According to r²SCAN+rVV10, C-H-Si glass (21 at.% H and 17 at.% Si, balance C, 2.788 g/cm3) (remark: a learned potential made the glass) has an elastic modulus of 314.706 GPa, a CN_avg of 3.819, an avg. bond length of 1.703 Å, a formation energy E_f of 0.414 eV/atom and a calculated pressure of 15.359 GPa.
According to r²SCAN+rVV10, Si₀.₆₄N₀.₂₁O₀.₀₇H₀.₀₈ glass (2.140 g/cm3) (remark: a learned potential made the glass) has an elastic modulus of 95.953 GPa, a CN_avg of 3.575, an avg. bond length of 2.082 Å, a formation energy E_f of -0.478 eV/atom and a calculated pressure of -3.072 GPa.
According to r²SCAN+rVV10, amorphous H50Si50 at 1.932 g/cm³ (remark: a learned potential made the glass) has an elastic modulus of 60.492 GPa, a CN_avg of 3.989, an avg. bond length of 2.318 Å, a formation energy E_f of 0.180 eV/atom and a calculated pressure of 4.828 GPa.
At the r²SCAN+rVV10 level, C-H-Si glass (21 at.% H and 14 at.% Si, balance C, 1.864 g/cm3) (remark: a learned potential made the glass) shows an elastic modulus of 115.917 GPa, a CN_avg of 3.286, an avg. bond length of 1.630 Å, a formation energy E_f of 0.342 eV/atom and a calculated pressure of -0.749 GPa.
At the r²SCAN+rVV10 level, C-Si-H-N glass (27 at.% Si, 15 at.% H and 10 at.% N, balance C, 2.221 g/cm3) (remark: a learned potential made the glass) shows an elastic modulus of 154.324 GPa, a CN_avg of 3.460, an avg. bond length of 1.749 Å, a formation energy E_f of 0.125 eV/atom and a calculated pressure of -2.242 GPa.
According to r²SCAN+rVV10, amorphous B41N37H22 at 2.014 g/cm³ (remark: a learned potential made the glass) has an elastic modulus of 137.593 GPa, a CN_avg of 3.220, an avg. bond length of 1.472 Å, a formation energy E_f of -0.731 eV/atom and a calculated pressure of 2.993 GPa.
According to r²SCAN+rVV10, B-N-H glass (32 at.% N and 31 at.% H, balance B, 2.405 g/cm3) (remark: a learned potential made the glass) has an elastic modulus of 282.043 GPa, a CN_avg of 3.668, an avg. bond length of 1.537 Å, a formation energy E_f of -0.561 eV/atom and a calculated pressure of 12.547 GPa.
According to r²SCAN+rVV10, C-H glass (46 at.% H, balance C, 2.393 g/cm3) (remark: a learned potential made the glass) has an elastic modulus of 348.126 GPa, a CN_avg of 3.792, an avg. bond length of 1.500 Å, a formation energy E_f of 0.216 eV/atom and a calculated pressure of 31.991 GPa.